Task: estimate the DFT-r2SCAN result for Li4ZnN2 (R-3m).
Answer: lattice constant a 3.601 Å and lattice constant c 19.08 Å

Task: estimate the DFT-r2SCAN result for Ir4Cu3O12 (Im-3).
Answer: lattice constant a 7.360 Å

Q: What does rVV10 give for a substitutional Sb impurity at the Sn site (SbSn) (site 2 of 2) in PbCdSn2Se4 (Pm) (1 in 8)?
A: The lattice constant a is 4.331 Å, the lattice constant b is 4.300 Å, the lattice constant c is 12.07 Å, the mean distance from the doped site to its 6 nearest neighbours is 2.994 Å and the change in volume per atom is -0.259 %.

Q: What does DFT-r2SCAN give for a substitutional In impurity at the Al site (InAl) (6-fold site) in Cu2Al3 (P-3m1) (1 in 18)?
A: The lattice constant a is 4.134 Å, the lattice constant c is 5.005 Å, the mean distance from the doped site to its 6 nearest neighbours is 2.600 Å and the change in volume per atom is 1.903 %.

Q: What does DFT-r2SCAN give for a substitutional Ge impurity at the Sb site (GeSb) in a sheet of Bi2Sb2Ga2Te9 (1 in 4)?
A: The lattice constant a is 4.239 Å, the lattice constant b is 11.37 Å, the height between the outermost atoms is 8.021 Å, the mean distance from the doped site to its 6 nearest neighbours is 3.107 Å and the change in area per atom is -1.042 %.

Q: What does DFT-HSE06 give for Hg3Zn3Se4Te2 (Cm)?
A: The lattice constant a is 15.89 Å, the lattice constant b is 4.303 Å, the lattice constant c is 10.27 Å, the density is 6.720 g/cm³, the mean distance to the nearest neighbour is 2.561 Å and the β of the conventional cell is 105.7 °.

Task: estimate the r2SCAN+D3(BJ) result for tin ditelluride (SnTe2) (P-3m1).
Answer: lattice constant a 4.259 Å and lattice constant c 5.870 Å

Task: estimate the DFT-r2SCAN result for Au2CuSn4 (C2/m).
Answer: lattice constant a 12.77 Å, lattice constant b 4.190 Å, lattice constant c 7.064 Å, density 9.827 g/cm³, mean distance to the nearest neighbour 2.699 Å and β of the conventional cell 123.5 °

Q: What does DFT-r2SCAN give for Cd3Zn2Te5 (I-4m2)?
A: The lattice constant a is 4.495 Å and the lattice constant c is 32.13 Å.

Task: estimate the DFT-r2SCAN result for WMoCuAl9 (P312).
Answer: lattice constant a 4.862 Å and lattice constant c 8.711 Å

Q: What does DFT-r2SCAN give for Pd substituting for Pt in Zr3Pt2AuAl3 (P31m) (1 in 6)?
A: The lattice constant a is 6.849 Å, the lattice constant c is 3.997 Å, the mean distance from the doped site to its 9 nearest neighbours is 2.788 Å and the change in volume per atom is 0.005 %.

Task: estimate the DFT-r2SCAN result for a substitutional Y impurity at the Ba site (YBa) (site 1 of 2) in Ba2ZnO3 (C2/c) (1 in 8).
Answer: lattice constant a 5.866 Å, lattice constant b 11.28 Å, lattice constant c 12.40 Å, mean distance from the doped site to its 6 nearest neighbours 2.444 Å and change in volume per atom -1.971 %

Q: What does DFT-r2SCAN give for RuCuAl (F-43m)?
A: The lattice constant a is 5.628 Å.

Task: estimate the DFT-r2SCAN result for Bi substituting for Te in CdHg3SeTe3 (R3m) (1 in 12).
Answer: lattice constant a 9.149 Å, lattice constant c 11.24 Å, mean distance from the doped site to its 4 nearest neighbours 2.818 Å and change in volume per atom 0.262 %

Task: estimate the DFT-HSE06 result for MgZn3SeTe3 (Cm).
Answer: lattice constant a 15.99 Å, lattice constant b 4.311 Å, lattice constant c 7.482 Å, density 4.957 g/cm³, mean distance to the nearest neighbour 2.589 Å and β of the conventional cell 117.6 °

Q: What does DFT-r2SCAN give for In2BiSbTe4 (P2/m) (remark: doubtful: the cell's symmetry or starting geometry may have kept it from a lower structure)?
A: The lattice constant a is 7.803 Å, the lattice constant b is 4.530 Å and the lattice constant c is 7.914 Å.